DFT results

Calculations on cinnabar (HgS) [P3_221, No. 154] (at 1.5 GPa) with optPBE-vdW yield an electron effective mass of 0.72 m_e. In experiments on HgS (sphalerite, F-43m) at ambient pressure, the electron mass is 0.045 m_e.

With PBEsol, we obtain for Lu1 Nb1 O6 Sr2 [C2/m, No. 12] an electron effective mass of 0.76 m_e.

Calculations on C12H12N2Te2 [P-1, No. 2] with rVV10 yield an electron effective mass of 0.98 m_e.

With rev-vdW-DF2, we obtain for C22H12N2O2S [P-1, No. 2] (remark: doubtful) an electron effective mass of 5.45 m_e.

Calculations on Zr3TiO8 [I-42m] (+0.8% biaxial strain in the (001) plane) with HSE06 (remark: doubtful) yield an electron effective mass of 1.51 m_e.

Calculations on Ag3 F1 S3 Te1 [R3m, No. 160] with PBEsol (remark: doubtful) yield an electron effective mass of 0.44 m_e.

With r²SCAN+rVV10, we obtain for YClAt2 [R3m] an electron effective mass of 0.65 m_e.

Calculations on fcc Ar [Fm-3m, No. 225] (at 6 GPa) with MS1 yield an electron effective mass of 0.48 m_e. In experiments on Ar (solid, Fm-3m) at ambient pressure, the electron mass is 0.45 m_e (from Wannier series of methyl iodide impurity, impurity absorption spectra).